ordered Mg0.2Cd0.8O (I-4), holes / HSE06+SOC / 900 K Seebeck coefficient when doped to 1e+18 carriers per cubic centimeter: 831 uV/K / 900 K Seebeck coefficient when doped to 1e+19 carriers per cubic centimeter: 633 uV/K / 900 K Seebeck coefficient when doped to 1e+20 carriers per cubic centimeter: 435 uV/K / 900 K Seebeck coefficient when doped to 1e+21 carriers per cubic centimeter: 240 uV/K
Ca(PF6)F (P-1), electrons / r2SCAN+SOC / largest ratio of power factor to scattering time at 300 K: 3.4 ×10¹⁰ W/(m K² s) / largest ratio of power factor to scattering time at 600 K: 9.3 ×10¹⁰ W/(m K² s) / largest ratio of power factor to scattering time at 900 K: 16 ×10¹⁰ W/(m K² s)
ordered LaSe1.75S0.25 (P1), holes / r2SCAN+SOC (remark: The undoped crystal's own electrons and holes change the coefficient by 10 μV/K or more up to 10¹⁹ per cm³ at 600 K and up to 10¹⁹ at 900 K, and the second set's often at heavier doping and lower temperature too. Those values hang on the gap, and on giving electrons and holes the same relaxation time. r2SCAN usually makes a gap too narrow) / 300 K Seebeck coefficient when doped to 1e+18 carriers per cubic centimeter: 542 uV/K / 300 K Seebeck coefficient when doped to 1e+19 carriers per cubic centimeter: 345 uV/K / 300 K Seebeck coefficient when doped to 1e+20 carriers per cubic centimeter: 158 uV/K / 300 K Seebeck coefficient when doped to 1e+21 carriers per cubic centimeter: 23 uV/K
Ag9GaS6 (P1), holes / r2SCAN+SOC (remark: The undoped crystal's own electrons and holes change the coefficient by 10 μV/K or more up to 10¹⁹ per cm³ at 600 K and up to 10²⁰ at 900 K, and the second set's often at heavier doping and lower temperature too. Those values, of which some even have their sign reversed, hang on the gap, and on giving electrons and holes the same relaxation time. r2SCAN usually makes a gap too narrow. HSE06 gives these bands a gap of 0.89 eV) / max. power factor/τ (Seebeck magnitude ≥ 100 μV/K, T = 300 K): 7.8 ×10¹⁰ W/(m K² s)
Ti3Mn2Ag (P4/mmm) / r2SCAN / bulk resistivity at room temperature: 29.0 μΩ-cm
ordered Fe3Ge0.5Si0.5 (P4/mmm) / r2SCAN / dν/dP of the highest-wavenumber mode: 3.3 cm-1/GPa / mode gamma of the highest-energy phonon: 1.68 / minimum phonon Gruneisen parameter with a low-frequency cutoff of 50 cm-1: 1.5 / B: 173 GPa
zinc-blende CdS (F-43m) / r2SCAN / mean coefficient of linear thermal expansion at 100 K: 0.0 ×10⁻⁶ K⁻¹ / mean coefficient of linear thermal expansion at 200 K: 3.1 ×10⁻⁶ K⁻¹ / mean coefficient of linear thermal expansion at 300 K: 4.0 ×10⁻⁶ K⁻¹ / mean coefficient of linear thermal expansion at 400 K: 4.4 ×10⁻⁶ K⁻¹ / mean coefficient of linear thermal expansion at 500 K: 4.6 ×10⁻⁶ K⁻¹ / mean coefficient of linear thermal expansion at 700 K: 4.8 ×10⁻⁶ K⁻¹ [expt.: CdS (wurtzite, P63mc): linear thermal expansion coefficient = 4 10⁻⁶/K]
LuCuIn (P-62m) / r2SCAN / ħω_p: 4.1 eV / vF,rms: 0.65 ×10⁶ m/s / Allen–Dynes logarithmically averaged phonon energy: 10 meV / root-mean-square phonon energy ħω_2 weighted by electron–phonon coupling: 12 meV / product λ⟨ω²⟩ of electron-phonon coupling strength and mean-square phonon energy: 39 meV² / phonon energy at which the cumulative electron-phonon coupling λ(ω) reaches half its total: 11 meV